Computed values

| crystal | case | method | remark | Ru 3d5/2 core-level shift with respect to the substrate line [eV] |
|---|---|---|---|---|
| bare RuAl(110) | surface Ru atom (bonded to 6 Al and 4 Ru, and to 3 C of the adsorbate; 0.3 Å above the adsorbate-free surface's top heavy atom) beside reacted thiophene (rearranged), coverage 1.00 per nm² | RPBE ΔSCF on r²SCAN+rVV10 geometries | its lab check passed, but had no case like this; other products may be lower | 0.52 |